Computed values

1. zinc-blende boron phosphide, La_B, charge q = 0, with off-site relaxation of La: HSE (remark: from a small supercell, whose images affect the defect strongly) distance from La to P (the 3 nearest P among the neighbors of La and of its starting site) 2.56 Å, distance from La to B (the 2 nearest B among the neighbors of La and of its starting site) 2.70 Å, distance from La to P (the 4th nearest P among the neighbors of La and of its starting site) 2.75 Å